DFT results

crystal	space group	functional	volume [Å³/atom]
Ba₄OSeI₄	I222	r²SCAN	42.3